r2SCAN gives N substituting for O (4-fold site) in GdNiO3 in Pnma (1 in 24) (remark: doubtful) a net spin magnetic moment per cell of 63 Bohr magnetons.
r2SCAN+D3(BJ)-ATM predicts that neutral Cu on the Lu site in LuCuO₂ in P6₃/mmc (32-site supercell) has a net spin magnetic moment per cell of 2 Bohr magnetons and a largest single-site spin moment (m_max) of 0.799 Bohr magnetons.
r2SCAN gives a Zr-for-Nb substitution in RbNbAsO₅Cl in P4/nmm (substitution level 1/4) a net spin magnetic moment per cell of 1 Bohr magnetons and a largest single-site spin moment (m_max) of 0.485 Bohr magnetons.
MS-PBEl gives a Rb-for-Sr substitution in Sr₂CaO₃ in P3̄m1 (substitution level 1/8) a net spin magnetic moment per cell of 0.999 Bohr magnetons and a largest single-site spin moment (m_max) of 0.117 Bohr magnetons.
mBEEF predicts that an In-for-Ge substitution in K₃H₂GeNO₃ in P1̄ (substitution level 1/4) has a net spin magnetic moment per cell of 1 Bohr magnetons and a largest single-site spin moment (m_max) of 0.462 Bohr magnetons.
r2SCAN+rVV10 predicts that a neutral P vacancy (site 2 of 3) in ordered InP₀.₅Sb₀.₅ in Pm (24-site supercell) (remark: doubtful) has a net spin magnetic moment per cell of 0.332 Bohr magnetons and a largest single-site spin moment (m_max) of 0.029 Bohr magnetons.
PBEsol predicts that Cs₆Na₃Ir₃O₂Cl₁₆ in P1̄ (long dopant–dopant distance) has a net spin magnetic moment per cell of 2 Bohr magnetons, a largest single-site spin moment (m_max) of 0.423 Bohr magnetons and a pair interaction energy (negative = attractive) of -0.068 eV.
SOGGA gives In substituting for Zn (site 1 of 5) in CdZn5SSe5 in P3m1 (1 in 15) (remark: doubtful: the moment doesn't fit the electron count, so bands are partly filled on this k-mesh) a net spin magnetic moment per cell of 0.875 Bohr magnetons and a largest single-site spin moment (m_max) of 0.187 Bohr magnetons.
r2SCAN predicts that a neutral Ca vacancy in CaHfO₃ in Imma (30-site supercell) has a net spin magnetic moment per cell of 2 Bohr magnetons and a largest single-site spin moment (m_max) of 0.612 Bohr magnetons.
B3PW91 gives an As-for-Se substitution in Ba₂RuO₂Se₂ in C2/m (doped with 25% arsenic) a net spin magnetic moment per cell of 3 Bohr magnetons and a largest single-site spin moment (m_max) of 1.556 Bohr magnetons.
BEEF-vdW gives a neutral O vacancy (site 3 of 3) in Cr₂Si₂O₇ in C2/m (33-site supercell) (remark: not the ground state) a net spin magnetic moment per cell of 18 Bohr magnetons and a largest single-site spin moment (m_max) of 3.094 Bohr magnetons.
PBEsol+U gives a Se-for-S substitution in RbCrS₂O₈ in P3̄ (substitution level 1/6) a net spin magnetic moment per cell of 9 Bohr magnetons and a largest single-site spin moment (m_max) of 2.893 Bohr magnetons.
LDA predicts that a Re-for-Ge substitution in GeAs₂Te₄ in R3̄m (substitution level 1/4) has a net spin magnetic moment per cell of 1.001 Bohr magnetons and a largest single-site spin moment (m_max) of 0.692 Bohr magnetons.
r2SCAN gives a Li-for-Be substitution in SrBeF₄ in P2₁/c (substitution level 1/8) a net spin magnetic moment per cell of 1 Bohr magnetons and a largest single-site spin moment (m_max) of 0.530 Bohr magnetons.
PBEsol+D3(BJ) predicts that a Ge-for-As substitution (site 3 of 4) in In₂AlPAs₂ in P3m1 (substitution level 1/16) (remark: doubtful: the moment doesn't fit the electron count, so bands are partly filled on this k-mesh) has a net spin magnetic moment per cell of 0.556 Bohr magnetons and a largest single-site spin moment (m_max) of 0.096 Bohr magnetons.
r2SCAN predicts that P substituting for Al in Sr2AlNbO6 in Fm-3m (1 in 4) has a net spin magnetic moment per cell of 2 Bohr magnetons and a largest single-site spin moment (m_max) of 0.376 Bohr magnetons.
DD-r2SCANH gives a Ni-for-Nb substitution in tetragonal KNbO₃ (doped with 25% nickel) (remark: doubtful) a net spin magnetic moment per cell of 0.500 Bohr magnetons and a largest single-site spin moment (m_max) of 0.063 Bohr magnetons.
PBEsol gives a Li-for-Ge substitution in double perovskite MgLa₂GeO₆ (substitution level 1/4) a net spin magnetic moment per cell of 3 Bohr magnetons and a largest single-site spin moment (m_max) of 0.279 Bohr magnetons.
PBEsol gives a neutral P vacancy (site 4 of 5) in Ga₃Al₅P₅As₃ in Cm (32-site supercell) (remark: doubtful: the moment doesn't fit the electron count, so bands are partly filled on this k-mesh) a net spin magnetic moment per cell of 0.778 Bohr magnetons and a largest single-site spin moment (m_max) of 0.073 Bohr magnetons.
BLYP predicts that an In-for-Si substitution in Sr₃Fe₃Si₂NbO₁₄ in P321 (substitution level 1/6) (remark: not the ground state) has a net spin magnetic moment per cell of 44 Bohr magnetons and a largest single-site spin moment (m_max) of 3.869 Bohr magnetons.
PBEsol gives a neutral Co vacancy (site 1 of 2) in IrRhCoAl₃ in Pmm2 (48-site supercell) (remark: doubtful) a net spin magnetic moment per cell of 0.000 Bohr magnetons.
HSE06 predicts that an I-for-Se substitution (site 3 of 3) in a sheet of VPtSe₃Te (doped with 5.56% iodine) has a net spin magnetic moment per cell of 5.017 Bohr magnetons and a largest single-site spin moment (m_max) of 1.409 Bohr magnetons.
r2SCAN gives a neutral Al vacancy in NaAlP₂S₆ in Fdd2 (40-site supercell) a net spin magnetic moment per cell of 1 Bohr magnetons and a largest single-site spin moment (m_max) of 0.168 Bohr magnetons.
LDA predicts that Mg substituting for Si in Si2CN4 in Pc (1 in 8) has a net spin magnetic moment per cell of 1.973 Bohr magnetons and a largest single-site spin moment (m_max) of 0.120 Bohr magnetons.